DFT results

1. NiAgCu2 [R3m], (11-20) surface, 6.6 Å film: GGA-PBEsol E_surf 1.6 J/m²
2. Ru-Co-Zn compound RuCo6Zn [#123]: r²SCAN theoretical energy gap 0.0 eV
3. tungsten digermanide [#139]: TM DOS near E_F (about ±0.4 eV) 0.253 states/eV per atom
4. indium tin antimonide (InSnSb) [#160], Cd on the In site (site 1 of 2), 1 in every 8 substituted: HSE DOS near E_F (about ±0.4 eV) 0.339 states/eV per atom
5. TaOCl2Br [#12], S on the Cl site (2-fold site), 1 in every 12 substituted: MACE-MPA-0+D3(BJ) (machine-learned potential) substitutional energy 1.2 eV
6. hafnium niobium aluminum carbide (HfNb2AlC2) [#194]: HSE elastic constant C33 349.2 GPa, elastic constant C44 160.4 GPa, ν_VRH 0.211
7. Co-Pd-Ni compound Co5Pd2Ni [#160], Cu on the Co site (site 4 of 5), dopant: Cu, 20%: LDA DOS near E_F (about ±0.4 eV) 1.186 states/eV per atom, near-E_F spin polarization -60.68 %, net magnetic moment of the simulation cell (spin only) 7.775 Bohr magnetons, maximum atom-resolved spin moment 1.673 Bohr magnetons
8. W6Mo [C2/m], (110) surface, 8.7 Å film: LDA+SOC DOS near E_F (about ±0.2 eV) 0.790 states/eV per atom
9. Ag4SiGeSe2Te4 [Cm]: GGA-PBEsol mixing enthalpy with respect to Cmc21 Ag2GeSeTe2 and Cmc21 Ag2SiSeTe2 -1.154 meV atom⁻¹
10. dihafnium silicide [#140], Ni on the Hf site, dopant: Ni, 6.25%: optB88-vdW DOS near E_F (about ±0.4 eV) 0.608 states/eV per atom
11. monoclinic sodium hexafluoroscandate, (001) surface plane, t_film = 8.1 Å: HSE EA 0.9 eV
12. Ti2NbRuAl4 [Pmmm], Ta substituting for Nb, 1 in 4: GGA-PBEsol substitutional energy 0.2 eV
13. Ni2In3 [P-3m1], Ru substituting for In (11-fold site), 1 in 18: MACE-MPA-0 (machine-learned potential) substitutional energy 1.3 eV
14. Zr3Au2Zn4 [C2/m], (001) surface, 14.0 Å film: r²SCAN+SOC workfunction 4.2 eV
15. SbSe2 [C2/m]: HSE06+D3 mean shortest distance from Se to any other atom 2.466 angstrom
16. Ti-Mo-Co compound Ti4MoCo3 [#123], (110) surface plane, t_film = 6.4 Å: GGA-PBEsol workfunction 4.4 eV
17. Mg-Au-Sn compound Mg4Au2Sn [#166], neutral vacancy on the Sn sublattice, calculated in a cell of 28 atoms: r²SCAN average outward displacement of the defect's nearest neighbors -0.123 angstrom, max. displacement of host atoms 0.248 angstrom
18. Sc-Ta-Nb compound ScTa5Nb3 [#44]: LDA DOS near E_F (about ±0.4 eV) 1.384 states/eV per atom
19. niobium silver tin carbide (Nb4AgSnC2) [#187], neutral native Sn interstitial, calculated in a cell of 32 atoms: r²SCAN DOS near E_F (about ±0.4 eV) 0.440 states/eV per atom
20. Zr4CO [Pnc2]: r²SCAN lattice parameter a 5.734 angstrom, cell parameter along the b axis 5.283 angstrom, lattice parameter c 6.515 angstrom
21. Nb-Rh-Co compound Nb2RhCo2 [#127], (100) surface plane, t_film = 6.7 Å: HSE workfunction 4.0 eV
22. Cs2SeS2 [#36], neutral native Cs interstitial, calculated in a cell of 40 atoms: LDA theoretical widest band gap in the vicinity of the Fermi level 0.909 eV, theoretical ε(lowest unoccupied) − ε(highest occupied) 0.000 eV
23. calcium bismuth titanium oxide (CaBi2TiO6) [#146], Sb on the Bi site (3-fold site), 1 in every 6 substituted: HSE theoretical widest band gap in the vicinity of the Fermi level 4.035 eV, theoretical ε(lowest unoccupied) − ε(highest occupied) 4.035 eV
24. Zr-Au-In compound ZrAuIn [#186], (11-20) surface plane, t_film = 9.1 Å: HISS theoretical energy gap 0.0 eV